First-principles data

Task: estimate the RPBE result for the neutral In vacancy (VIn) in Al₂InN₃ in Cmc2₁, no. 36 (48-atom cell).
Answer: total spin magnetic moment of the cell 3 μB and largest atomic spin magnetic moment 0.660 μB